Ti3IrN (space group Cmcm) | r2SCAN | N(E_F) including spin-orbit coupling 0.35 per eV per atom | atomization energy per atom with SOC 6.32 eV/atom
YAg₂In (space group P6₃/mmc) | r2SCAN | volume-normalized absorption cross section of a small nanosphere in water (400–700 nm) 18 μm²/μm³ | volume-normalized absorption cross section of a small nanosphere in water (700–1350 nm) 9.6 μm²/μm³
Sr₂Mg₂Zn₃ (space group C2/m) | r2SCAN | density of electronic states at ε_F 0.44 per eV per atom
Sr4In3Si (space group Pmm2) | r2SCAN | d ln μ/d ln V of the magnetic moment μ 0.29 | bulk modulus 32.4 GPa